free-standing (-111) slab of monoclinic (P21/c) ZrO2 with 5 cation layers, 2-by-1 cell, both faces clean
functional: one-shot HSE06 on r²SCAN+rVV10 orbitals and geometries
remark: not checked against measurements
surface energy (mean of both faces): 1.04 J/m²
energy relative to the bulk monoclinic (P21/c) phase: 288.9 meV per cation

free-standing Hf0.5Zr0.5O2 slab (parent phase: tetragonal P42/nmc, orientation: (110), cation layers: 2), Miller indices referred to a 3.6 × 3.6 × 5.2 Å cell, alternating Hf and Zr planes, 2 H2O adsorbed per 26 Å² cell on each surface
functional: r²SCAN on r²SCAN+rVV10 geometries
remark: the same calculation in r2SCAN+rVV10 missed its lab check
surface energy (mean of both faces, relative to the crystal and free H2O at 0 K): -0.26 J/m²